First-principles data

Within r²SCAN, Ga3AlP3As (Cm, #8) (biaxially strained by +2% in the (001) plane) (remark: doubtful) is found to have a m_e* of 0.24 m0.

Within r2SCAN+rVV10, TaSiC2 (R3m, #160) is found to have a D(E) averaged from about 0.2 eV below to about 0.2 eV above E_F of 0.364 states/eV per atom and an average electron speed at the Fermi level of 3.782 10⁵ m/s.

Within SevenNet-l3i5 (machine-learned potential), ordered Na0.5Li0.5Te (P3m1, #156) is found to have an atomic volume of 28.6 Å³ per atom.

Within DFT-LDA, Ti2WSi2Ge4 (C2) (+0.8% uniaxial strain along [010]) is found to have a D(E) averaged from about 0.2 eV below to about 0.2 eV above E_F of 0.310 states/eV per atom.

ordered Ge0.5Si0.5S2 (I-4, #82) (under uniaxial strain of +3.6% in the [110] direction) was studied in WC, where its m_e* equals 0.72 m0.

Pt2Mo-type VNi2 (Immm) (-1% uniaxial strain along [100]) was studied in WC, where its D(E) averaged from about 0.2 eV below to about 0.2 eV above E_F equals 0.841 states/eV per atom and its average electron speed at the Fermi level equals 3.576 10⁵ m/s.

Hf2Si3C5 (R3m, #160) was studied in r²SCAN, where its D(E) averaged from about 0.2 eV below to about 0.2 eV above E_F equals 0.242 states/eV per atom.

Within rev-vdW-DF2, K4P3Cl3 (Cm, #8) (remark: doubtful: it relaxed to a cell whose proportions differ from the given one's by over 8%) is found to have a hole effective mass (harmonic mean over directions) of 2.803 m0.